DFT results

## cubic Nb (niobium) (Im-3m), B_i center
RPBE results
remark: not checked against measurements
formation energy relative to that of B's most stable site: 0.00 eV